When a substitutional Br impurity at the As site in NiAs-type AlAs (1 in 24) is calculated with DFT-r2SCAN, the ΔE$_{sub}$ is -0.43 eV.

When Sn substituting for Sb (next to 3 K and 8 Rb) in Rb4KNaSb2 in P-6m2 (1 in 8) is calculated with MACE-MPA-0 (machine-learned potential), the ΔE$_{sub}$ is 1.40 eV.

When the Hf$_{Y}$ defect in NiZnYGe$_2$ in I$\bar{4}$m2 (1 out of 5) is calculated with optB88-vdW (remark: doubtful: it includes the strain energy of another functional's geometry), the ΔE$_{sub}$ is 1.91 eV.

We ran DFT-PBEsol on the B$_{Al}$ defect in AlGa$_3$N$_2$P$_2$ in Amm2 (1 out of 4) and found that its ΔE$_{sub}$ is 1.99 eV.

We ran DFT-HSE06 on the In$_{Ga}$ defect (4-fold site) in AlGa$_4$N$_3$P$_2$ in C2 (1 out of 12) and found that its ΔE$_{sub}$ is 1.09 eV.

We ran MACE-MPA-0 (machine-learned potential) on the Al$_{Ni}$ defect in NiTi$_2$B$_2$ in P4/mbm (1 out of 8) and found that its ΔE$_{sub}$ is 0.18 eV.

We ran DFT (LDA) on the Cd$_{Zn}$ defect (site 2 of 2) in ordered Hg$_{0.5}$Zn$_{0.5}$Te in P2 (1 out of 6) (remark: doubtful: it includes the strain energy of another functional's geometry) and found that its ΔE$_{sub}$ is 0.11 eV.

When the W$_{Mo}$ defect in GaCoMo in F$\bar{4}$3m (1 out of 8) is calculated with DFT-HSE06 (remark: doubtful: it includes the strain energy of another functional's geometry), the ΔE$_{sub}$ is 0.19 eV.

When the In$_{Al}$ defect (next to 4 As) in Al$_3$GaPAs$_3$ in Amm2 (1 out of 18) is calculated with DFT-HSE06 (remark: doubtful: it includes the strain energy of another functional's geometry), the ΔE$_{sub}$ is 0.76 eV.

We ran vdW-DF3-opt1 on the Ge$_{Ga}$ defect in Ga$_2$Sr$_3$P$_4$ in C2/c (1 out of 8) (remark: doubtful: it includes the strain energy of another functional's geometry) and found that its ΔE$_{sub}$ is 1.22 eV.

When the Sn$_{Al}$ defect in ordered Hf$_{1.5}$Ti$_{1.5}$Al in Pmmm (1 out of 8) is calculated with DFT-PBEsol, the ΔE$_{sub}$ is -0.14 eV.

When the Sc$_{Hf}$ defect in RuTaHf$_2$ in P4/mmm (1 out of 16) is calculated with DFT-PBEsol, the ΔE$_{sub}$ is 0.33 eV.